Calculated properties

Pt3CuAl3 in R3m was studied in SevenNet-0 (machine-learned potential) (remark: without LO-TO splitting), where its highest zone-center phonon equals 441 cm⁻¹.

Within PBEsol, RhAl5 in P4/mmm is found to have a volume of 15 Å³ per atom.

monoclinic Li$_{2}$Pb$_{2}$Se$_{3}$ in C2/m, #12 (in the Li$_{2}$Sn$_{2}$Se$_{3}$ lattice) was studied in PBEsol, where its mean distance to the nearest neighbour equals 2.580 Å and its mean distance from the Pb site to its 5 nearest neighbours equals 2.973 Å.

Within r²SCAN+D3(BJ), C18H10F2N2O4 in P-1 (remark: doubtful: two programs disagree under rVV10) is found to have a shortest distance from F to its first shell of neighbours of 1.341 Å and a longest distance from F to its first shell of neighbours of 1.341 Å.